Formula, Case, Functional, Remark, Result
(110) face of tungsten with a half monolayer of atomic oxygen adsorbed in threefold hollow positions (2×1 periodicity), "reaction [C4H9S]* + HfCl4 → Cl* + [C4H9S]HfCl3* at a full inhibitor layer of butanethiol (bound by BuSH → C4H9S* + ½ H2; 5.3 per nm²), less one molecule per cell,, 1.70 nm² surface unit cell, gas-phase pressure of 10 Pa", transition-state theory on r2SCAN+rVV10, "not checked against measurements; from a constrained structure, not a true saddle; the product can fall back, so it assumes a further step that takes 1 s; the reference layer relaxed to a lower form; the top may be a constrained point on the way into the layer; with estimated vibrations", "log10 of the net rate per site in s⁻¹, ignoring competing reactions (150 °C) -7.9; log10 of the net rate per site in s⁻¹, ignoring competing reactions (250 °C) -6.4; log10 of the net rate per site in s⁻¹, ignoring competing reactions (350 °C) -6.2"
clean (100)-oriented TiN surface, "reaction Ru(acac)2(CO)2 → C12H13O6Ru* + H* (by C-H scission, with the H going to the surface's N; Ru(acac)2(CO)2 = bis(acetylacetonato)dicarbonylruthenium) at a full inhibitor layer of aniline (bound by aniline → C6H6N* + ½ H2; 4.5 per nm²), less one molecule per cell,, A = 1.78 nm² per cell", optB88-vdW//r2SCAN+rVV10, not checked against measurements; an unconfirmed saddle, "transition-state energy (relative to the separated reactants) 1.01 eV; activation barrier (from the adsorbed state) 2.06 eV; shift of the transition-state energy by the inhibitor (inhibited less uninhibited surface, each at its best site) 2.90 eV"
clean ruthenium (0001) surface, "reaction [C6H5FN]* + Ru(tmm)(CO)3 → [C6H5FN]Ru(tmm)(CO)2* + CO (Ru(tmm)(CO)3 = tricarbonyl(trimethylenemethane)ruthenium) at a full inhibitor layer of FC6H4NH2 (bound by FC6H4NH2 → C6H5NF* + ½ H2; 2.5 per nm²), less one molecule per cell,, 1.57 nm² surface unit cell, gas-phase pressure of 10 Pa", transition-state theory on optB88-vdW//r2SCAN+rVV10, "not checked against measurements; from a constrained structure, not a true saddle; with estimated vibrations", log10 of the rate constant of the reaction from the adsorbed state in s⁻¹ (250 °C) 3.6
"methylated a-SiO2 representing SiOCH, with surface densities of 2.8 nm⁻² for Si-CH3 and 1.4 nm⁻² for OH", "bis(acetylacetonato)dicarbonylruthenium adsorbed on a full inhibitor layer of acetic acid (bound by AcOH + OH* → C2H3O2* + H2O; 0.7 per nm²), A = 1.45 nm² per cell", transition-state theory on r2SCAN+rVV10, not checked against measurements; crowded by its periodic images; one patch of a glass that a learned potential made; the slab may have a lower form; with estimated vibrations, Arrhenius activation energy of molecular desorption (250 °C) 0.84 eV; log10 of the prefactor of molecular desorption in s⁻¹ (250 °C) 18.7; log10 of the rate constant of molecular desorption in s⁻¹ (150 °C) 8.7; log10 of the rate constant of molecular desorption in s⁻¹ (250 °C) 10.6; log10 of the rate constant of molecular desorption in s⁻¹ (350 °C) 11.9
amorphous Al2O3 with 7.2 OH/nm², "reaction O-[C8H11O2Si]* + MoO2Cl2 → O-MoOCl2(O[C8H11O2Si])* at a full inhibitor layer of trimethoxy(phenyl)silane (bound by SiPh(OMe)3 + H* → SiC8H11O2* + CH4O; 1.8 per nm²), A = 1.11 nm² per cell", r2SCAN+rVV10, an unconfirmed saddle; one patch of a glass that a learned potential made; the slab has a lower form, Bader charge of the reacting Si atom at the transition state 3.22 e; Bader charge of the reacting Mo atom at the transition state 2.55 e
amorphous HfO2 with 6.7 OH/nm², "reaction Hf(NMe2)4 → HfC8H24N4(H)* (in which the surface's O-H bond parts, with what it took from the surface in brackets; Hf(NMe2)4 = tetrakis(dimethylamido)hafnium) at a full inhibitor layer of phenylphosphonic acid (bound by PhPO3H2 + OH* → PC6H5O3* + H* + H2O; 3.3 per nm²), 1.19 nm² surface unit cell, gas-phase pressure of 10 Pa", transition-state theory on optB88-vdW//r2SCAN+rVV10, not checked against measurements; one patch of a glass that a learned potential made; with estimated vibrations, log10 of the rate constant of the reaction from the adsorbed state in s⁻¹ (250 °C) -2.7
clean copper (111) surface, "tricarbonyl(trimethylenemethane)ruthenium adsorbed on a full inhibitor layer of thiophene (bound by thiophene → C4H3S* + ½ H2; 4.7 per nm²), less one molecule per cell,, 1.48 nm² surface unit cell, gas-phase pressure of 10 Pa", transition-state theory on rev-vdW-DF2//r2SCAN+rVV10, "not checked against measurements; the inhibitors move aside, over an unknown barrier; with estimated vibrations", "log10 of the equilibrium fractional coverage by the intact molecule, ignoring reactions (250 °C) -9.0"
"H-terminated Si(100)-(2×1), one H per surface dimer atom", "reaction Si-H* + Mo(NtBu)2(NMe2)2 → Si-Mo(NtBu)2(NMe2)* + HNMe2 (Mo(NtBu)2(NMe2)2 = bis(tert-butylimido)bis(dimethylamido)molybdenum), A = 2.36 nm² per cell", ωB97M-V//r2SCAN+rVV10, not checked against measurements, reaction energy (from the separated reactants to the separated products) -0.63 eV